Computed values

zinc-blende gallium(III) arsenide, O_As–As_Ga pair, charge 0, spin 1/2, about C3v symmetry, nucleus: As with 3 Ga at 2.45 to 2.48 Å and 1 As at 2.49 Å, 2.49 Å from the atom with the most spin, mean of 3 alike / DD-PBE0 on HSE06 geometries (remark: this charge is never the stable one; the cell is far too small for this state; the isotropic part lacks core polarization) / A_iso(⁷⁵As): 111 MHz / axial component T of the As-75 hyperfine tensor (A∥ = a_iso + 2T): 6.09 MHz